Simulation summary

When the transition state of the gas-phase ligand exchange MoCp2Cl2 + AlCl3 → MoCpCl3 + AlCpCl2 (singlet path, step 2 of 2) is calculated with ωB97X-D3(BJ) (remark: spin-contaminated), the Mo-C distance (bond that the reaction breaks) is 3.13 Å, the Mo-C Mayer bond order (bond that the reaction breaks) is 0.40, the Al-Cl distance (bond that the reaction breaks) is 2.23 Å, the Al-Cl Mayer bond order (bond that the reaction breaks) is 0.71, the Mo-Cl distance (bond that the reaction forms) is 2.46 Å and the Mo-Cl Mayer bond order (bond that the reaction forms) is 0.67.
When the gas-phase protolysis MoHCp(CO)3 + HCOOH → MoH(HCOO)(CO)3 + CpH is calculated with ωB97X-D3(BJ), the Mo-C distance (reacting bond in the first reactant) is 2.31 Å, the Mo-C Mayer bond order (reacting bond in the first reactant) is 1.96, the Hirshfeld charge on the Mo in the first reactant is 0.30 e, the H-O distance (reacting bond in the second reactant) is 0.97 Å and the H-O Mayer bond order (reacting bond in the second reactant) is 0.95.